Relaxed structures from a DFT study of these cases:
- H2 adsorbed on a full inhibitor layer of benzenethiol (bound by PhSH → C6H5S* + ½ H2; 2.0 per nm²) on bare Mo(110)
- the reaction C6H5S* + H2 → PhSH + H* at a full inhibitor layer of benzenethiol (bound by PhSH → C6H5S* + ½ H2; 2.0 per nm²) on bare Mo(110)

They can include metastable forms and reference structures, such as a clean host or a free molecule. Learned potentials proposed many of the starting structures, and made any amorphous part.

A slab (C18H17Mo88S3), relaxed in r2SCAN+rVV10 with the first 44 atoms held:
126
Lattice="12.9631 0 0 -6.1003 11.8623 0 0 0 25" pbc="T T F"
Mo 6.482 0 6
Mo 9.15 0.539 6
Mo 11.819 1.078 6
Mo 1.525 1.618 6
Mo 4.194 2.157 6
Mo 6.863 2.696 6
Mo 9.532 3.235 6
Mo -0.762 3.774 6
Mo 1.906 4.314 6
Mo 4.575 4.853 6
Mo 7.244 5.392 6
Mo -3.05 5.931 6
Mo -0.381 6.47 6
Mo 2.288 7.01 6
Mo 4.957 7.549 6
Mo 7.625 8.088 6
Mo -2.669 8.627 6
Mo 0 9.166 6
Mo 2.669 9.706 6
Mo 5.338 10.245 6
Mo -4.957 10.784 6
Mo -2.288 11.323 6
Mo 0 0 8.223
Mo 2.669 0.539 8.223
Mo 5.338 1.078 8.223
Mo 8.007 1.618 8.223
Mo 10.676 2.157 8.223
Mo 0.381 2.696 8.223
Mo 3.05 3.235 8.223
Mo 5.719 3.774 8.223
Mo 8.388 4.314 8.223
Mo -1.906 4.853 8.223
Mo 0.763 5.392 8.223
Mo 3.431 5.931 8.223
Mo 6.1 6.47 8.223
Mo 8.769 7.01 8.223
Mo -1.525 7.549 8.223
Mo 1.144 8.088 8.223
Mo 3.813 8.627 8.223
Mo 6.482 9.166 8.223
Mo -3.813 9.706 8.223
Mo -1.144 10.245 8.223
Mo 1.525 10.784 8.223
Mo 4.194 11.323 8.223
Mo 11.809 1.062 10.45
Mo -0.748 3.76 10.446
Mo 1.911 4.331 10.435
Mo 7.267 5.387 10.448
Mo -0.388 6.468 10.437
Mo 2.263 7.014 10.444
Mo -2.673 8.642 10.433
Mo 6.487 0.006 10.472
Mo 9.138 0.568 10.459
Mo 1.542 1.621 10.455
Mo 4.22 2.148 10.453
Mo 6.865 2.721 10.474
Mo 9.522 3.246 10.479
Mo 4.582 4.851 10.465
Mo -3.022 5.929 10.457
Mo 4.947 7.55 10.451
Mo 7.632 8.097 10.452
Mo -0.002 9.164 10.461
Mo 2.673 9.728 10.452
Mo 5.352 10.228 10.451
Mo -4.966 10.785 10.454
Mo -2.28 11.319 10.489
Mo 0.035 0.071 12.597
Mo 2.611 0.517 12.59
Mo 0.376 2.668 12.562
Mo 3.079 3.269 12.626
Mo 5.768 3.847 12.601
Mo -1.892 4.852 12.61
Mo 6.119 6.494 12.62
Mo 8.783 7.041 12.596
Mo 1.205 8.108 12.567
Mo 3.767 8.589 12.598
Mo 6.449 9.229 12.631
Mo 1.494 10.737 12.602
Mo 4.207 11.354 12.627
Mo 5.337 1.142 12.664
Mo 8.023 1.621 12.708
Mo 10.716 2.191 12.738
Mo 8.392 4.361 12.667
Mo 0.793 5.364 12.664
Mo 3.436 5.981 12.743
Mo -1.47 7.569 12.657
Mo -3.831 9.708 12.748
Mo -1.119 10.244 12.679
H 6.31 5.994 14.437
H 6.095 6.821 14.483
S 3.643 1.53 14.561
C 1.566 3.451 14.569
S 9.697 5.331 14.635
C -2.952 7.114 14.611
S 4.804 9.567 14.577
C 2.747 11.509 14.582
C 11.173 0.484 14.71
C 3.882 4.313 14.728
H 0.901 2.6 14.802
C 2.985 3.199 14.77
C 1.031 4.787 14.839
C -1.577 7.495 14.842
C -4.016 8.099 14.761
C -1.26 8.897 14.796
C -2.31 9.898 14.812
H 2.073 10.66 14.811
C 4.165 11.241 14.772
C 8.336 0.984 14.877
C 10.694 1.846 14.922
C 3.389 5.674 14.908
C 1.951 5.881 14.875
H 12.224 0.28 14.957
C 9.265 2.057 14.962
H 4.926 4.119 14.995
C -3.683 9.485 14.956
H 7.987 7.769 15.137
H -0.288 9.185 15.184
H -2.059 10.875 15.209
H -0.905 6.803 15.33
H 1.602 6.833 15.266
H 7.376 1.08 15.372
H 11.326 2.552 15.449
H 8.916 2.989 15.387
H 0.081 4.865 15.356
H 3.993 6.389 15.452
H -4.377 10.124 15.489

A slab (C18H17Mo88S3), relaxed in r2SCAN+rVV10 with the first 44 atoms held:
126
Lattice="12.9631 0 0 -6.1003 11.8623 0 0 0 25" pbc="T T F"
Mo 6.482 0 6
Mo 9.15 0.539 6
Mo 11.819 1.078 6
Mo 1.525 1.618 6
Mo 4.194 2.157 6
Mo 6.863 2.696 6
Mo 9.532 3.235 6
Mo -0.762 3.774 6
Mo 1.906 4.314 6
Mo 4.575 4.853 6
Mo 7.244 5.392 6
Mo -3.05 5.931 6
Mo -0.381 6.47 6
Mo 2.288 7.01 6
Mo 4.957 7.549 6
Mo 7.625 8.088 6
Mo -2.669 8.627 6
Mo 0 9.166 6
Mo 2.669 9.706 6
Mo 5.338 10.245 6
Mo -4.957 10.784 6
Mo -2.288 11.323 6
Mo 0 0 8.223
Mo 2.669 0.539 8.223
Mo 5.338 1.078 8.223
Mo 8.007 1.618 8.223
Mo 10.676 2.157 8.223
Mo 0.381 2.696 8.223
Mo 3.05 3.235 8.223
Mo 5.719 3.774 8.223
Mo 8.388 4.314 8.223
Mo -1.906 4.853 8.223
Mo 0.763 5.392 8.223
Mo 3.431 5.931 8.223
Mo 6.1 6.47 8.223
Mo 8.769 7.01 8.223
Mo -1.525 7.549 8.223
Mo 1.144 8.088 8.223
Mo 3.813 8.627 8.223
Mo 6.482 9.166 8.223
Mo -3.813 9.706 8.223
Mo -1.144 10.245 8.223
Mo 1.525 10.784 8.223
Mo 4.194 11.323 8.223
Mo 4.216 2.139 10.448
Mo 9.518 3.226 10.448
Mo 1.907 4.331 10.441
Mo -0.383 6.471 10.426
Mo 2.263 7.013 10.444
Mo -2.679 8.638 10.441
Mo 5.351 10.228 10.45
Mo -4.969 10.789 10.448
Mo 6.503 0.01 10.462
Mo 9.146 0.563 10.457
Mo 11.812 1.064 10.456
Mo 1.531 1.625 10.455
Mo 6.86 2.708 10.46
Mo -0.773 3.778 10.481
Mo 4.574 4.847 10.458
Mo 7.259 5.401 10.472
Mo -3.027 5.927 10.471
Mo 4.947 7.548 10.461
Mo 7.629 8.098 10.457
Mo -0.007 9.16 10.465
Mo 2.672 9.72 10.458
Mo -2.279 11.322 10.481
Mo 0.038 0.081 12.599
Mo 2.624 0.494 12.609
Mo 0.39 2.678 12.587
Mo 3.073 3.253 12.624
Mo 5.733 3.801 12.593
Mo 8.363 4.292 12.638
Mo -1.89 4.863 12.588
Mo 6.109 6.468 12.629
Mo 8.781 7.031 12.647
Mo 1.184 8.099 12.584
Mo 3.773 8.591 12.601
Mo 6.451 9.233 12.635
Mo -1.1 10.263 12.616
Mo 1.485 10.726 12.604
Mo 4.204 11.355 12.626
Mo 5.324 1.109 12.671
Mo 8.024 1.613 12.707
Mo 10.711 2.216 12.741
Mo 0.816 5.376 12.679
Mo 3.476 5.972 12.735
Mo -1.497 7.558 12.664
Mo -3.82 9.723 12.707
S 7.677 5.835 14.532
S 3.662 1.482 14.588
C 1.611 3.449 14.596
C -2.058 9.149 14.635
S 4.774 9.587 14.579
C 2.732 11.557 14.588
C 11.168 0.506 14.702
C 3.946 4.267 14.705
C -2.627 6.749 14.743
H 0.933 2.615 14.845
C 3.029 3.17 14.774
C 8.934 7.113 14.801
H 2.047 10.72 14.823
C 4.148 11.273 14.77
C 8.332 1.04 14.873
C 10.706 1.876 14.914
C 9.277 2.111 14.924
C 1.106 4.801 14.858
C 3.484 5.636 14.904
C 2.054 5.873 14.895
C -1.625 7.77 14.855
C 8.54 8.496 14.871
C -3.44 9.523 14.912
H -1.309 9.915 14.904
H 12.214 0.291 14.953
H 4.993 4.056 14.959
H -2.373 5.727 15.04
H 7.526 8.716 15.191
H 8.941 3.061 15.323
H 1.728 6.831 15.289
H 7.387 1.147 15.394
H 0.175 4.911 15.404
H 4.123 6.337 15.427
H -0.696 7.565 15.374
H -3.66 10.466 15.396
H 11.341 2.56 15.465
H 1.354 0.637 16.534
H 0.831 0.471 17.038

A slab (C18H15Mo88S3), relaxed in r2SCAN+rVV10 with the first 44 atoms held:
124
Lattice="12.9631 0 0 -6.1003 11.8623 0 0 0 25" pbc="T T F"
Mo 6.482 0 6
Mo 9.15 0.539 6
Mo 11.819 1.078 6
Mo 1.525 1.618 6
Mo 4.194 2.157 6
Mo 6.863 2.696 6
Mo 9.532 3.235 6
Mo -0.762 3.774 6
Mo 1.906 4.314 6
Mo 4.575 4.853 6
Mo 7.244 5.392 6
Mo -3.05 5.931 6
Mo -0.381 6.47 6
Mo 2.288 7.01 6
Mo 4.957 7.549 6
Mo 7.625 8.088 6
Mo -2.669 8.627 6
Mo 0 9.166 6
Mo 2.669 9.706 6
Mo 5.338 10.245 6
Mo -4.957 10.784 6
Mo -2.288 11.323 6
Mo 0 0 8.223
Mo 2.669 0.539 8.223
Mo 5.338 1.078 8.223
Mo 8.007 1.618 8.223
Mo 10.676 2.157 8.223
Mo 0.381 2.696 8.223
Mo 3.05 3.235 8.223
Mo 5.719 3.774 8.223
Mo 8.388 4.314 8.223
Mo -1.906 4.853 8.223
Mo 0.763 5.392 8.223
Mo 3.431 5.931 8.223
Mo 6.1 6.47 8.223
Mo 8.769 7.01 8.223
Mo -1.525 7.549 8.223
Mo 1.144 8.088 8.223
Mo 3.813 8.627 8.223
Mo 6.482 9.166 8.223
Mo -3.813 9.706 8.223
Mo -1.144 10.245 8.223
Mo 1.525 10.784 8.223
Mo 4.194 11.323 8.223
Mo 4.216 2.139 10.448
Mo 9.518 3.225 10.449
Mo 1.907 4.331 10.441
Mo -0.383 6.471 10.426
Mo 2.263 7.013 10.443
Mo -2.679 8.637 10.441
Mo -4.969 10.789 10.447
Mo 6.503 0.01 10.461
Mo 9.146 0.563 10.457
Mo 11.813 1.064 10.456
Mo 1.531 1.625 10.454
Mo 6.86 2.707 10.46
Mo -0.773 3.777 10.481
Mo 4.574 4.847 10.458
Mo 7.259 5.401 10.472
Mo -3.028 5.927 10.471
Mo 4.947 7.548 10.461
Mo 7.628 8.098 10.457
Mo -0.007 9.16 10.464
Mo 2.672 9.721 10.458
Mo 5.351 10.229 10.45
Mo -2.279 11.322 10.481
Mo 0.038 0.081 12.598
Mo 2.624 0.494 12.609
Mo 0.39 2.679 12.587
Mo 3.073 3.252 12.625
Mo 5.732 3.801 12.593
Mo 8.363 4.292 12.638
Mo -1.89 4.863 12.588
Mo 6.109 6.468 12.629
Mo 8.782 7.03 12.647
Mo 1.183 8.099 12.584
Mo 3.773 8.591 12.6
Mo 6.451 9.232 12.635
Mo -1.1 10.264 12.616
Mo 1.485 10.726 12.604
Mo 4.205 11.356 12.627
Mo 5.324 1.108 12.671
Mo 8.024 1.612 12.706
Mo 10.711 2.215 12.742
Mo 0.817 5.376 12.679
Mo 3.476 5.972 12.734
Mo -1.498 7.558 12.664
Mo -3.82 9.723 12.707
S 7.677 5.835 14.532
S 3.662 1.482 14.588
C 1.612 3.448 14.6
C -2.062 9.153 14.634
S 4.773 9.587 14.578
C 2.731 11.557 14.588
C 11.166 0.507 14.706
C 3.947 4.266 14.705
C -2.629 6.752 14.744
C 3.03 3.17 14.776
C 8.933 7.115 14.801
H 2.046 10.72 14.823
C 4.147 11.274 14.77
C 8.33 1.04 14.873
C 10.702 1.877 14.915
C 9.273 2.112 14.923
H 0.936 2.613 14.851
C 1.107 4.801 14.86
C 3.485 5.636 14.902
C 2.055 5.873 14.895
C -1.627 7.775 14.854
C 8.536 8.497 14.87
C -3.444 9.526 14.913
H -1.314 9.92 14.903
H 12.213 0.293 14.959
H 4.994 4.056 14.958
H -2.373 5.731 15.041
H 7.522 8.716 15.189
H 8.937 3.062 15.321
H 1.729 6.831 15.288
H 7.385 1.145 15.394
H 0.176 4.911 15.405
H 4.124 6.337 15.426
H -0.699 7.572 15.374
H -3.665 10.469 15.395
H 11.336 2.563 15.466

A slab (C12H11Mo88S2), relaxed in r2SCAN+rVV10 with the first 44 atoms held:
113
Lattice="12.9631 0 0 -6.1003 11.8623 0 0 0 25" pbc="T T F"
Mo 6.482 0 6
Mo 9.15 0.539 6
Mo 11.819 1.078 6
Mo 1.525 1.618 6
Mo 4.194 2.157 6
Mo 6.863 2.696 6
Mo 9.532 3.235 6
Mo -0.762 3.774 6
Mo 1.906 4.314 6
Mo 4.575 4.853 6
Mo 7.244 5.392 6
Mo -3.05 5.931 6
Mo -0.381 6.47 6
Mo 2.288 7.01 6
Mo 4.957 7.549 6
Mo 7.625 8.088 6
Mo -2.669 8.627 6
Mo 0 9.166 6
Mo 2.669 9.706 6
Mo 5.338 10.245 6
Mo -4.957 10.784 6
Mo -2.288 11.323 6
Mo 0 0 8.223
Mo 2.669 0.539 8.223
Mo 5.338 1.078 8.223
Mo 8.007 1.618 8.223
Mo 10.676 2.157 8.223
Mo 0.381 2.696 8.223
Mo 3.05 3.235 8.223
Mo 5.719 3.774 8.223
Mo 8.388 4.314 8.223
Mo -1.906 4.853 8.223
Mo 0.763 5.392 8.223
Mo 3.431 5.931 8.223
Mo 6.1 6.47 8.223
Mo 8.769 7.01 8.223
Mo -1.525 7.549 8.223
Mo 1.144 8.088 8.223
Mo 3.813 8.627 8.223
Mo 6.482 9.166 8.223
Mo -3.813 9.706 8.223
Mo -1.144 10.245 8.223
Mo 1.525 10.784 8.223
Mo 4.194 11.323 8.223
Mo 6.864 2.707 10.445
Mo 9.518 3.223 10.444
Mo -0.381 6.465 10.429
Mo 2.28 7.009 10.44
Mo -2.678 8.634 10.442
Mo 6.491 0.013 10.464
Mo 9.148 0.559 10.452
Mo 11.816 1.064 10.463
Mo 1.529 1.619 10.463
Mo 4.206 2.157 10.455
Mo -0.783 3.766 10.473
Mo 1.906 4.319 10.454
Mo 4.58 4.858 10.456
Mo 7.259 5.398 10.485
Mo -3.031 5.924 10.466
Mo 4.953 7.553 10.458
Mo 7.626 8.095 10.465
Mo -0.015 9.161 10.451
Mo 2.665 9.714 10.464
Mo 5.351 10.221 10.458
Mo -4.962 10.79 10.455
Mo -2.293 11.316 10.467
Mo 0.02 0.067 12.593
Mo 2.649 0.564 12.62
Mo 5.338 1.081 12.595
Mo 0.414 2.726 12.626
Mo 3.071 3.253 12.617
Mo 5.69 3.712 12.599
Mo 8.357 4.28 12.627
Mo -1.864 4.861 12.579
Mo 0.793 5.407 12.578
Mo 3.452 5.918 12.609
Mo 8.771 7.027 12.641
Mo 1.156 8.09 12.583
Mo 3.754 8.545 12.627
Mo 6.443 9.212 12.636
Mo -1.12 10.289 12.615
Mo 1.493 10.703 12.61
Mo 4.204 11.332 12.626
Mo 8.053 1.603 12.705
Mo 10.712 2.198 12.729
Mo 6.053 6.411 12.652
Mo -1.504 7.578 12.675
Mo -3.836 9.73 12.694
H 1.994 2.141 13.753
S 7.669 5.812 14.517
C -2.106 9.17 14.645
S 4.785 9.559 14.579
C 2.761 11.537 14.594
C 11.204 0.475 14.678
C -2.651 6.763 14.752
C 8.907 7.11 14.789
C 8.495 8.489 14.843
H 2.076 10.705 14.844
C 4.177 11.248 14.765
H 12.253 0.257 14.925
C 8.371 1.026 14.871
C 10.75 1.846 14.902
C 9.325 2.088 14.926
C -1.666 7.799 14.866
C -3.495 9.529 14.897
H -1.37 9.945 14.915
H -2.379 5.747 15.049
H 7.477 8.697 15.16
H 8.996 3.041 15.323
H 7.431 1.142 15.396
H 11.402 2.531 15.43
H -0.723 7.598 15.359
H -3.732 10.467 15.385

A slab (C12H11Mo88S2), relaxed in r2SCAN+rVV10 with the first 44 atoms held:
113
Lattice="12.9631 0 0 -6.1003 11.8623 0 0 0 25" pbc="T T F"
Mo 6.482 0 6
Mo 9.15 0.539 6
Mo 11.819 1.078 6
Mo 1.525 1.618 6
Mo 4.194 2.157 6
Mo 6.863 2.696 6
Mo 9.532 3.235 6
Mo -0.762 3.774 6
Mo 1.906 4.314 6
Mo 4.575 4.853 6
Mo 7.244 5.392 6
Mo -3.05 5.931 6
Mo -0.381 6.47 6
Mo 2.288 7.01 6
Mo 4.956 7.549 6
Mo 7.625 8.088 6
Mo -2.669 8.627 6
Mo 0 9.166 6
Mo 2.669 9.706 6
Mo 5.338 10.245 6
Mo -4.956 10.784 6
Mo -2.288 11.323 6
Mo 0 0 8.223
Mo 2.669 0.539 8.223
Mo 5.338 1.078 8.223
Mo 8.007 1.618 8.223
Mo 10.676 2.157 8.223
Mo 0.381 2.696 8.223
Mo 3.05 3.235 8.223
Mo 5.719 3.774 8.223
Mo 8.388 4.314 8.223
Mo -1.906 4.853 8.223
Mo 0.763 5.392 8.223
Mo 3.431 5.931 8.223
Mo 6.1 6.47 8.223
Mo 8.769 7.01 8.223
Mo -1.525 7.549 8.223
Mo 1.144 8.088 8.223
Mo 3.813 8.627 8.223
Mo 6.482 9.166 8.223
Mo -3.813 9.706 8.223
Mo -1.144 10.245 8.223
Mo 1.525 10.784 8.223
Mo 4.194 11.323 8.223
Mo 4.208 2.155 10.45
Mo 6.862 2.708 10.445
Mo 9.515 3.223 10.442
Mo -0.38 6.471 10.427
Mo 2.279 7.01 10.443
Mo -2.676 8.635 10.441
Mo 6.492 0.014 10.463
Mo 9.146 0.56 10.451
Mo 11.819 1.063 10.464
Mo 1.528 1.62 10.46
Mo -0.783 3.763 10.474
Mo 1.901 4.318 10.452
Mo 4.579 4.854 10.462
Mo 7.259 5.399 10.486
Mo -3.031 5.926 10.463
Mo 4.953 7.552 10.455
Mo 7.627 8.096 10.463
Mo -0.011 9.16 10.451
Mo 2.669 9.715 10.464
Mo 5.35 10.22 10.458
Mo -4.962 10.792 10.456
Mo -2.29 11.321 10.466
Mo 0.046 0.088 12.603
Mo 2.669 0.563 12.595
Mo 5.329 1.072 12.595
Mo 0.407 2.727 12.615
Mo 3.061 3.251 12.626
Mo 5.678 3.717 12.606
Mo 8.344 4.28 12.624
Mo -1.884 4.864 12.576
Mo 0.794 5.402 12.595
Mo 3.475 5.936 12.604
Mo 8.773 7.033 12.64
Mo 1.168 8.087 12.589
Mo 3.763 8.551 12.629
Mo 6.453 9.221 12.632
Mo -1.108 10.282 12.617
Mo 1.499 10.704 12.609
Mo 4.215 11.342 12.623
Mo 8.048 1.602 12.708
Mo 10.704 2.209 12.723
Mo 6.061 6.422 12.654
Mo -1.495 7.568 12.671
Mo -3.827 9.725 12.693
H 1.477 3.854 13.753
S 7.672 5.814 14.517
C -2.082 9.152 14.635
S 4.801 9.575 14.569
C 2.768 11.542 14.592
C 11.207 0.493 14.677
C -2.639 6.749 14.745
C 8.92 7.103 14.786
C 8.516 8.484 14.844
H 2.089 10.705 14.84
C 4.185 11.262 14.762
H 12.257 0.282 14.927
C 8.369 1.028 14.868
C 10.746 1.862 14.896
C 9.319 2.097 14.915
C -1.648 7.779 14.862
C -3.47 9.52 14.894
H -1.342 9.924 14.908
H -2.373 5.731 15.042
H 7.5 8.697 15.163
H 8.985 3.048 15.311
H 7.431 1.139 15.4
H 11.394 2.551 15.425
H -0.709 7.574 15.359
H -3.699 10.456 15.388
